First-principles data

At the r²SCAN level, NaTi6O11 (C2/m, no. 12) shows a volume of 12 Å³ per atom.
According to r²SCAN, NiAs-type VP has a bulk modulus B0 of 122 GPa.
At the r²SCAN level, Ca21HgSn6Te28 (R-3, no. 148) shows a bulk modulus B0 of 41 GPa.
At the r²SCAN level, Sr2Lu4Si9CN16 (Cm) shows a net spin moment of 0.0 Bohr magnetons per atom.
According to r2SCAN+rVV10, the (001) face of InCl (P4/nmm, no. 129) has an ionisation energy of 5.3 eV.
At the r²SCAN level, MnNi2 (I41/amd) shows a mean formation energy of a set of vacancies of 1.93 eV.
According to r2SCAN+U, BiCo3O6 (C2/m, no. 12) (spin-restricted) has an E_form of -1.2 eV/atom.
At the r²SCAN level, a neutral Ga vacancy in Li7Sr8Mg2MnGa8Al14N31 (P1) (Ga-rich) shows an E_form of 1.2 eV.
According to r2SCAN+rVV10, the (100) face of SnS2 (Ibam, no. 72) has an E_surf of 0.1 J m⁻².
According to r²SCAN, AgNiO2 (Cm) has a bulk modulus B0 of 116 GPa.
According to r²SCAN, LaLuO3 (Cm, no. 8) has a net spin moment of 0.0 Bohr magnetons per atom.
According to r²SCAN, pyrochlore Sm2Ir2O7 (remark: 4f moments left out; the magnetic order is undecided) has a maximum atomic magnetic moment μ_max of 0.50 μB, a net magnetization of 0.17 T, an absolute DOS spin polarization at EF of 64 % and an energy of the lowest non-ferromagnetic order relative to the ferromagnetic state of 0.0 meV per magnetic atom.
According to r²SCAN, ZnBePN3 (Cc, no. 9) has a bulk modulus B0 of 213 GPa.
At the r²SCAN level, ZrP2 (I4/mcm, no. 140) shows an E_form of -1.1 eV/atom.
According to r2SCAN+DMFT at 600 K, K2ReO4 (I4/mmm, no. 139) (double counting: following, kelvin: 600) has a spectral weight on magnetic ions normalised to the total at the poorer edge of the DMFT energy gap, assigned 0 if there is no gap or a broad band sets it of 0.00 %.
At the RPBE level, the (01-15) surface of Y2Mg2Si2Te (R-3m) shows a N adsorption energy (RPBE) of -0.12 eV.
According to r²SCAN, LaZnAsO (R-3m, no. 166) has a net spin moment of 0.0 Bohr magnetons per atom.
According to r²SCAN, In2W2O7 (P21/c) has a computed VBM–CBM gap of 1.3 eV.
At the r²SCAN level, orthorhombic Cr2Mo3O12 (Pbcn, no. 60) shows a density of 3.57 g/cm^3, a ΔE vs. competing phases of -27 meV atom⁻¹ and an energy of cohesion of 5.61 eV/atom.
At the a fit to the RPA's screening (on r2SCAN's bands) level, B1 MgS shows an inverse screening radius of 1.29 Å⁻¹.
According to r²SCAN, the (1-11) surface of HfZrO4 (P-1) has a NH3 adsorption energy at a metal or metalloid cation site of -1.19 eV.
According to r²SCAN, Mg2ZnO3 (Cmcm, no. 63) has an E_form of -2.5 eV/atom.
At the r²SCAN level, Ti15S16 (Cm, no. 8) shows a density of 4.29 g/cm^3, a ΔE vs. competing phases of 38 meV atom⁻¹, an energy of cohesion of 5.41 eV/atom and a DOS at the Fermi level of 0.24 per eV per atom.
According to r²SCAN, Nd3SbSe3 (R3c) has a volume of 27 Å³ per atom.
According to r2SCANh, PdIn16Ge7S32 (C2/m, no. 12) has a computed VBM–CBM gap of 1.1 eV.
At the r²SCAN level, W8MnAl (Cmmm, no. 65) (element: Al) shows an E_surf for the lowest-energy termination of the most easily formed face of 1.71 J m⁻², an electron work function for the energetically most favorable surface orientation and termination of 4.63 eV and a top-view Al coverage of the most stable facet of 62 %.
At the r²SCAN level, the (001) face of ScMn31Si8B12 (Pm, no. 6) shows an adsorption energy of the undissociated N2 molecule with the r²SCAN meta-GGA of -1.82 eV.
According to HSE, KCu2AsS4 (P3121) (elements: metals) has a minimum site-exchange energy of two unlike atoms of 1.33 eV.
According to r²SCAN, K8Na7MoC16 (Pm, no. 6) has a volume of 18 Å³ per atom.
At the r²SCAN level, Cu2AsO4 (I41/amd, no. 141) shows a bulk modulus B0 of 83 GPa.
At the the study of doping limits (r2SCAN, against HSE06's band edges) level, LaTiSbO6 (P312, no. 149) shows an EC − EF at the n-type doping limit of 1.19 eV and a p-type Fermi-level pinning energy above the valence-band maximum of 3.09 eV.
At the r2SCAN+rVV10 level, w-BN (P63mc) shows a smallest principal value of the conduction-band effective mass tensor of 0.30 m0, an electron effective mass in the heaviest direction of 0.50 m0, an energy separation between the CBM and the opposite-spin conduction band edge of 0.00 eV, a smallest separation ΔE_min to the next band for near-edge hole states of 0.00 eV, a lowest hole effective mass in any crystal direction of 0.81 m0 and a mh* along the heaviest direction of 1.25 m0.